Task: estimate the DFT (PBEsol) result for rhodium-site iron (Fe_Rh) in Ni₄RhNb in No. 216 (on 1 of 4 sublattice sites).
Answer: near-Fermi-level density of states (DOS, window half-width ≈ 0.4 eV) 1.149 states/eV per atom, spin polarisation in the vicinity of the Fermi level -19.01 %, net μ_spin per cell 5.295 μB and maximum local spin moment 2.800 μB

Q: What does HSE06 hybrid DFT give for Bi₂MgBa₂ in No. 36?
A: The calculated smallest valence-to-conduction band gap at the same k-point is 0.913 eV.

Task: estimate the DFT-LDA result for a (110)-oriented Ir₃Sc₂Y surface in No. 123 (4.6 Å thick film).
Answer: electron work function 4.12 eV

Q: What does optB88-vdW give for the (010) surface of InHBr in C2/m (13.1 Å film)?
A: The E_vac − E_VBM is 5.60 eV.

Task: estimate the vdW-DF-cx result for FeRh4ZnPb2 in P4/mmm.
Answer: calculated Eg 0.00 eV

Task: estimate the HSE06 hybrid DFT result for a neutral selenium self-interstitial (Seᵢ) in Zn₃Hg₂Se₅ in No. 8 (30-atom cell, μi = μi(pure element)).
Answer: defect formation enthalpy ΔHf 1.82 eV

Task: estimate the r2SCAN+D3(BJ) result for a (101̄0)-oriented InHf₅ surface in No. 189 (9.4 Å thick film).
Answer: near-Fermi-level density of states (DOS, window half-width ≈ 0.2 eV) 1.078 states/eV per atom

Q: What does HSEsol+SOC give for a (100)-oriented Pd₄PtTa₂ surface in No. 12 (8.9 Å thick film)?
A: The near-Fermi-level density of states (DOS, window half-width ≈ 0.2 eV) is 0.474 states/eV per atom.

Q: What does rVV10 give for a neutral selenium monovacancy (V_Se) (next to 2 Sn and 1 Ti) in PtSn₂TiSe₈ in No. 10 (24-atom simulation cell)?
A: The near-Fermi-level density of states (DOS, window half-width ≈ 0.4 eV) is 0.339 states/eV per atom.

Q: What does HSE06+D3(BJ) give for a 2D slab of GaInSSe₂ in No. 160 (layer count 2) (remark: doubtful: the run may have ended in a false, metastable or unconverged electronic or spin state)?
A: The calculated smallest valence-to-conduction band gap at the same k-point is 1.131 eV.

Task: estimate the HSE06 hybrid DFT result for Fe₂NbTe₃ in No. 11 (remark: doubtful: it includes the strain energy of another functional's geometry).
Answer: formation energy -0.35 eV atom⁻¹

Task: estimate the r2SCAN meta-GGA result for W₉Nb₃S₁₆Cl₂Te₆ in No. 8 (widely separated impurity pair).
Answer: near-Fermi-level density of states (DOS, window half-width ≈ 0.4 eV) 0.221 states/eV per atom

Task: estimate the r2SCAN+rVV10 result for a neutral platinum-on-iron antisite (Pt_Fe) in Ni₃Pt₃Fe₂ in No. 47 (32-atom simulation cell).
Answer: near-Fermi-level density of states (DOS, window half-width ≈ 0.4 eV) 0.656 states/eV per atom, spin polarisation in the vicinity of the Fermi level -54.18 %, net μ_spin per cell 38.01 μB and maximum local spin moment 3.433 μB

Task: estimate the DFT-LDA result for CoCuCrS4 in P222.
Answer: magnetization M 0.18 μB per atom

Q: What does r2SCAN meta-GGA give for a neutral scandium self-interstitial (Scᵢ) in PtScGe in No. 62 (24-atom cell, μi = μi(pure element)) (remark: doubtful: the cell, or its vacuum, may be too small for this result)?
A: The defect formation enthalpy ΔHf is 2.26 eV.

Q: What does r2SCAN-L give for post-perovskite RhCaO₃?
A: The near-Fermi-level density of states (DOS, window half-width ≈ 0.4 eV) is 0.367 states/eV per atom, the spin polarisation in the vicinity of the Fermi level is -49.94 % and the maximum local spin moment is 0.558 μB.

Q: What does PET-OMat-S+D3(BJ) (machine-learned potential) give for a neutral silver monovacancy (V_Ag) in Ag₂ThRb₂Se₄ in No. 12 (27-atom cell, μi = μi(pure element))?
A: The defect formation enthalpy ΔHf is 0.82 eV.

Q: What does r2SCAN meta-GGA give for a neutral Ti interstitial in Ti4N3 in Cmmm (28-atom cell)?
A: The near-Fermi-level density of states (DOS, window half-width ≈ 0.4 eV) is 0.475 states/eV per atom.

Task: estimate the r2SCAN meta-GGA result for CoNi3Cu2Al6 in Amm2.
Answer: near-Fermi-level density of states (DOS, window half-width ≈ 0.4 eV) 0.373 states/eV per atom

Task: estimate the DFT (PBEsol) result for NbTiSe₄ in No. 12.
Answer: V/N 23.5 Å^3/atom

Task: estimate the LDA+U+SOC result for SrNiTeO6 in P312.
Answer: conduction-band effective mass 2.14 m_0

Task: estimate the r2SCAN+rVV10 result for rhodium-site silver (Ag_Rh) in Al₃Cu₂RhHf₃ in No. 157 (on 1 of 6 sublattice sites).
Answer: substitution energy E_sub 2.10 eV

Task: estimate the r2SCAN meta-GGA result for the (110) surface of Ti4TaFe5 in P4/mmm (8.3 Å film) (remark: doubtful).
Answer: near-Fermi-level density of states (DOS, window half-width ≈ 0.2 eV) 0.735 states/eV per atom, spin polarisation in the vicinity of the Fermi level -30.30 % and maximum local spin moment 2.450 μB

Task: estimate the r2SCAN meta-GGA result for Ti₂HfC₂N in No. 156.
Answer: near-Fermi-level density of states (DOS, window half-width ≈ 0.2 eV) 0.205 states/eV per atom